crystal	case	functional	remark	adlayer formation energy per adsorbate at 4.7/nm², with gaseous BH3 and H2 as reference states [eV]
layer of B adatoms on the (111) surface of Ni	simulation cell of 0.85 nm² in the surface plane	RPBE//rev-vdW-DF2	not checked against measurements; the surface itself rearranges; lies above a mixture of thinner and denser layers in rev-vdW-DF2	-1.06